First-principles data

At the DFT-r2SCAN level, the (111) surface of NiPdTe (Pnma) (no spin) shows a work function of 4.8 eV. At the DFT-r2SCAN level, Nb2Te (001) (No. 129) shows a work function of 3.9 eV.